Q: What does PBE0-D3(BJ)//ωB97X-D3(BJ) give for gaseous CuCp(NCMe) (name: (acetonitrile)(cyclopentadienyl)copper) (remark: not checked against measurements)?
A: The anion vertical detachment energy (the anion is rearranged) is 2.28 eV.

Q: What does CCSD(T)//ωB97X-D3(BJ) give for gaseous TiF4(NCMe) (name: (acetonitrile)tetrafluorotitanium) (remark: not checked against measurements; a large triples correction)?
A: The anion vertical detachment energy (the anion is in loosely held pieces) is 3.13 eV.

Q: What does B2GP-PLYP-D3(BJ)//ωB97X-D3(BJ) give for gaseous CoCp(CO)(thf) (name: carbonyl(cyclopentadienyl)(tetrahydrofuran)cobalt) (remark: not checked against measurements; spin-contaminated)?
A: The anion vertical detachment energy (the anion is in loosely held pieces) is 1.22 eV.

Task: estimate the ωB97M-V//ωB97X-D3(BJ) result for gaseous TeCl(NEt2) (name: chloro(diethylamido)tellurium) (remark: not checked against measurements; spin-contaminated).
Answer: anion vertical detachment energy 2.96 eV

Task: estimate the CCSD(T)//ωB97X-D3(BJ) result for gaseous Ni(PH3) (name: (phosphine)nickel) (remark: not checked against measurements).
Answer: anion vertical detachment energy (the anion is in loosely held pieces) 1.32 eV

Q: What does r²SCAN-D4//ωB97X-D3(BJ) give for gaseous Pt(OH)(dmap) (name: (1-dimethylamino-2-propoxo)(hydroxo)platinum) (remark: not checked against measurements; lacks the spin-orbit correction)?
A: The anion vertical detachment energy is 1.82 eV.